Simulation summary

compound, symmetry, case, theory, remark, workfunction [eV]
NiRhCaSi₂(100) surface, I4̄m2, 7.9 Å thick film, DFT (PBEsol), -, 4.10
Cr5Co, Cmmm, "(100) surface, 7.9 Å film", r2SCAN meta-GGA, doubtful, 4.80